CAM-B3LYP+SOC gives Cd2SiO4 (space group I-42d) a volume per atom of 13.9 Å3/atom. PBEsol gives tetragonal Ga5IrHf (space group P4/mmm) a volume per atom of 16.7 Å3/atom.